DFT results

Crystal & Space group & Case & Theory & Remark & ⁷³Ge Fermi contact hyperfine interaction [MHz] & ⁷³Ge dipolar hyperfine constant T (A∥ = a$_{iso}$ + 2T) [MHz] \\
\hline
rutile germania & - & Ge-site Rh (RhGe), charge 0, spin 1/2, about D2h symmetry, nucleus: Ge with 6 O at 1.86 to 1.92 Å, 2.9 Å from the atom with the most spin, mean of 2 alike & r2SCAN on HSE06 geometries & the isotropic part lacks core polarization & 3.18 & -0.07 \\
diamond-cubic Ge & Fd-3m & Bi on Ge's site next to a vacancy of Ge, at the measured lattice, charge 0, spin 1/2, about Cs symmetry, nucleus: Ge with 3 Ge at 2.46 to 2.49 Å, 3.59 Å from the atom with the most spin & r2SCAN on HSE06 geometries & probably depends on the cell's size; sensitive to the k-mesh; rough, as it's sensitive to the k-mesh; the isotropic part lacks core polarization & 0.99 & 1.06 \\
zinc-blende SiGe & - & Si-site Ag (AgSi), an ordered alloy, charge -1, spin 1, about C3v symmetry, nucleus: Ge with 3 Si at 2.36 to 2.39 Å and 1 Ag at 2.50 Å, 2.5 Å from the atom with the most spin, mean of 3 alike & PBEsol on HSE06 geometries & the ground state is unsure; the isotropic part lacks core polarization & -23.4 & -5.27 \\